Calculated properties

TiRuO4 in Cmmm by PBE -> lattice constant a 6.550 Å, lattice constant b 6.664 Å, lattice constant c 2.971 Å, density 5.454 g/cm³, mean distance to the nearest neighbour 1.972 Å, mean distance from Ru to its 6 nearest neighbours 1.993 Å
tetragonal MgCu in P4mm, neutral antisite magnesium on the copper sublattice (Mg(Cu)) (13-fold site), 24-atom cell, Cu-rich by PET-OMat-S (machine-learned potential) -> defect formation energy 0.37 eV
monoclinic GeSi₃ in Pm, gallium at the silicon position (Ga(Si)) (site 2 of 9), 1 in 18 by PBE -> lattice constant a 6.792 Å, lattice constant b 3.916 Å, lattice constant c 9.612 Å, mean distance from the doped site to its 4 nearest neighbours 2.420 Å, change in volume per atom 0.720 %
trigonal Cd₂MnS₃ in P3m1, phosphorus at the sulfur position (P(S)) (next to 3 Cd and 1 Mn), 1 in 12 by PBE (remark: not the ground state) -> substitution energy 1.76 eV
rhombohedral GaAl₃O₆ in R3, neutral aluminum vacancy (V(Al)) (site 3 of 3), 40-atom cell, from the pure elements by SevenNet-0 (machine-learned potential) -> defect formation energy 11.39 eV
(11-20) trigonal Mg₃STe₂ surface in P-3m1, 6.0 Å film by PBEsol -> mean distance to the nearest neighbour 2.712 Å, distance between the film's outermost nuclei 4.325 Å, shortest distance between two atoms 2.521 Å
tetragonal Cu₂TlTe₂ in I4/mmm, neutral antisite thallium on the copper sublattice (Tl(Cu)), 25-atom cell, from the pure elements by PBEsol -> defect formation energy 1.11 eV
romarchite (stannous oxide), gallium at the tin position (Ga(Sn)), under -0.75% of biaxial strain in the (001) plane, 1 in 16 by PBE+D3(BJ) -> density of states within about 0.4 eV of the Fermi level 0.095 states/eV per atom
monoclinic HZO in P2₁/m by HSE06@PBE -> computed band gap 6.24 eV
monoclinic MgCd₃S₂Se₂ in Cm by PBEsol (remark: doubtful) -> static permittivity 9.6
GaAl4P5 in I-4, (100) surface, 13.1 Å film by PBE -> ionization potential 5.56 eV
Fe in Fm-3m, (110) surface, 10.8 Å film by LDA (remark: doubtful) -> density of states within about 0.2 eV of the Fermi level 1.821 states/eV per atom